When InBi in P4/nmm, No. 129 (+2% uniaxial strain along [110]) is calculated with r2SCAN meta-GGA (remark: doubtful: the k-mesh, or the interpolation on it, may be too coarse), the density of states within about 0.2 eV of the Fermi level is 0.232 states/eV per atom and the mean Fermi velocity is 6.121 10⁵ m/s.
We ran GGA-PBEsol on tetragonal Mo2B in I4/mcm (+1% uniaxial strain along [001]) and found that its density of states within about 0.2 eV of the Fermi level is 0.683 states/eV per atom, its energy relative to the unstrained cell is 1.319 meV/atom and its uniaxial stress, positive in tension is 3.516 GPa.
We ran r2SCAN meta-GGA on Y₃RhAgPdGa₃ in P6̄, No. 174 (-1.5% uniaxial strain along [11-20]) and found that its density of states within about 0.2 eV of the Fermi level is 0.773 states/eV per atom, its energy relative to the unstrained cell is 0.805 meV/atom and its uniaxial stress, positive in tension is -1.074 GPa.
When Sr₄RhAg₃ in R3̄m, No. 166 is calculated with DFT-LDA, the density of states within about 0.2 eV of the Fermi level is 0.534 states/eV per atom.
We ran DFT-LDA on MgPtNiIn in F4̄3m, No. 216 and found that its density of states within about 0.2 eV of the Fermi level is 0.487 states/eV per atom and its mean Fermi velocity is 6.939 10⁵ m/s.
When IrNi₅Cu₄ in P4/mmm, No. 123 is calculated with GGA-PBEsol, the density of states within about 0.2 eV of the Fermi level is 1.386 states/eV per atom.
When Nb2Co3Al3 in P4mm (+1.5% uniaxial strain along [110]) is calculated with v2-sregTM, the density of states within about 0.2 eV of the Fermi level is 0.705 states/eV per atom.
We ran HISS on AuAg in P2₁/m, No. 11 and found that its density of states within about 0.2 eV of the Fermi level is 0.252 states/eV per atom and its mean Fermi velocity is 13.11 10⁵ m/s.
When Ca₂Ni₄AgP₃ in P4̄m2, No. 115 is calculated with HSE06 hybrid DFT (remark: doubtful), the density of states within about 0.2 eV of the Fermi level is 0.351 states/eV per atom.
We ran GGA-PBEsol on Ru₇Pt in Fmm2, No. 42 (+2% uniaxial strain along [010]) and found that its density of states within about 0.2 eV of the Fermi level is 0.890 states/eV per atom, its energy relative to the unstrained cell is 9.892 meV/atom and its uniaxial stress, positive in tension is 11.46 GPa.
When P in R3̄m, No. 166 (started as C2/m) is calculated with vdW-DF3-opt2, the density of states within about 0.2 eV of the Fermi level is 0.151 states/eV per atom, the mean Fermi velocity is 6.070 10⁵ m/s and the energy relative to the R-3m structure is 0.00 meV/atom.
We ran r2SCAN meta-GGA on PbHg₂Te₃ in P3̄m1, No. 164 and found that its density of states within about 0.2 eV of the Fermi level is 0.296 states/eV per atom.
When Ti2VNi3 in R-3m (on the lattice of Zr2VNi3) is calculated with DFT-LDA, the density of states within about 0.2 eV of the Fermi level is 1.466 states/eV per atom.
When Si₂BGe in C2/m, No. 12 (on the lattice of Si2CGe) is calculated with r2SCAN meta-GGA (remark: doubtful: a label or description may not fit the structure that was computed), the density of states within about 0.2 eV of the Fermi level is 0.397 states/eV per atom.
We ran SCAN+rVV10 on In₂Au₄SbAs in I4/mmm, No. 139 (remark: doubtful) and found that its density of states within about 0.2 eV of the Fermi level is 0.411 states/eV per atom.
When UCuAs2 in P4/nmm (+1% biaxial strain in the (001) plane) is calculated with GGA-PBEsol, the density of states within about 0.2 eV of the Fermi level is 1.668 states/eV per atom, the spin polarisation near the Fermi level is 80.82 %, the energy relative to the unstrained cell is 1.621 meV/atom and the mean in-plane stress, positive in tension is 1.592 GPa.